According to r2SCAN+rVV10, Sr2Ag3AuSb4 (space group #115) has a reflection dip wavelength λ_dip of 640 nm and a dip reflectance of 36 %.
According to r2SCAN+rVV10, Ba6IrBi2 (space group #14) has a calculated electronic band gap Eg with SOC included of 0.00 eV.
According to r2SCAN+U, MgCr4O8 (space group R-3m) has a magnetization of 0.17 T and a degree of spin polarisation at the Fermi energy of 26 %.
At the DFT-r2SCAN level, LuMo2O7F (space group #13) shows an abs(CQ) for Mo of 5.97 MHz, a highest-frequency Mo NQR line of 1.61 MHz, an EFG Vzz (F) of 4.06 ×10²¹ V/m² and an asymmetry parameter of the electric field gradient at F of 0.03.
According to DFT-r2SCAN, Ni14IrGa (space group #38) has a ⟨V_Bader⟩(Ni) of 10.7 Å^3, a ⟨V_Bader⟩(Ir) of 16.1 Å^3 and a ⟨V_Bader⟩(Ga) of 10.3 Å^3.
According to r2SCAN+rVV10, CsTbS2 (space group #194) (remark: 4f levels left out) has a pressure derivative of the band gap of -38.1 meV/GPa, a calculated ∂Eg/∂(ln V) of 1.81 eV, a calculated aV (lowest direct gap) of 2.17 eV and a bulk modulus under hydrostatic loading of 47.5 GPa.
At the DFT-HSE06 level, Sb3AsS6 (space group #11) shows a calculated min. direct gap of 0.97 eV, a calculated electronic band gap Eg with SOC included of 0.82 eV and a calculated direct band gap with SOC of 0.95 eV.
According to r2SCAN+U, NiSe2O5 (space group #15) has a ΔE to next VB (same spin) of 0.06 eV.
At the DFT-r2SCAN level, Hf3AuIn2 (space group #123) shows a Re(ε) at 633 nm of -0.43 and an imaginary part of the dielectric constant at a wavelength of 633 nm of 13.
At the r2SCAN shifted to the HSE06 gap level, Y3Ag3TiS8 (space group #166) shows a refractive index at 589 nm (E ⊥ c) of 3.32 and a refractive index nc at 589 nm of 3.13.
At the DFT-r2SCAN level, Fe4PdPt5 (space group P4/mmm) shows a N_3d(EF) of Fe in states/(eV·Fe atom) of 0.79, a N_4d(EF) of Pd in states/(eV·Pd atom) of 0.62 and a N_5d(EF) of Pt in states/(eV·Pt atom) of 0.31.
At the DFT-r2SCAN level, CaCu6Sb2 (space group P4/mmm) shows a ratio of absorption cross-section to particle volume for a small sphere suspended in water at wavelengths of 400 to 700 nm of 21 μm²/μm³ and a ratio of absorption cross-section to particle volume for a small sphere suspended in water at wavelengths of 700 to 1350 nm of 8.2 μm²/μm³.
At the r2SCAN+rVV10 level, Ba10N5ICl4 (space group #166) shows an electron effective mass m* of 0.75 mₑ.
At the r2SCAN shifted to the HSE06 gap level, Ag2Mg3(AsO4)3 (space group #15) shows an index of refraction at 589 nm for light polarized 11° from the c-axis of 1.81, a real part of the refractive index at 589 nm with the electric field 11° off the a axis of 1.94 and a nb(589 nm) of 2.05.
According to DFT-r2SCAN, Sr2Rh3Ir2B4 (space group Fmmm) has a stiffness coefficient c44 of 83.9 GPa, a stiffness coefficient c55 of 86.7 GPa and a stiffness coefficient c66 of 81.0 GPa.
At the DFT-r2SCAN level, SrZn2Al2 (space group #139) shows a Re(ε) at 633 nm of 0.85 and an imaginary part of the dielectric constant at a wavelength of 633 nm of 22.
At the r2SCAN+rVV10 level, SmDyNCl3 (space group C2/m) shows an EFG Vzz (N) of 1.77 ×10²¹ V/m², an asymmetry parameter of the electric field gradient at N of 0.22, an abs(CQ) for N of 0.873 MHz and a highest-frequency N NQR line of 0.702 MHz.
According to r2SCAN+rVV10, Ni3CoTe8 (space group C2/m) has a ρλ figure of merit along the worst transport axis of 25.3 ×10⁻¹⁶ Ω m².
At the DFT-r2SCAN level, DyCo4B (space group P6/mmm) shows a bulk elastic modulus of 169 GPa.
At the r2SCAN + SOC level, YSb3Se6 (space group #11) shows a r2SCAN+SOC band gap of 0.66 eV.
According to DFT-r2SCAN, ScHfIrPt (space group #216) has an average net Bader charge per Sc atom of 1.66 e, an average net Bader charge per Hf atom of 1.81 e, an average net Bader charge per Ir atom of -1.81 e and an average net Bader charge per Pt atom of -1.66 e.
According to DFT-r2SCAN, ScMg2Pt (space group #216) has a heat of formation of -0.64 eV atom⁻¹.
At the DFT-r2SCAN level, Ca3Ag4Al4 (space group #217) shows a calculated band-gap energy of 0.00 eV.
According to r2SCAN+rVV10, Tm6CoBi2 (space group #189) (remark: 4f levels left out) has a Fermi-level DOS including spin-orbit effects of 0.49 per eV per atom.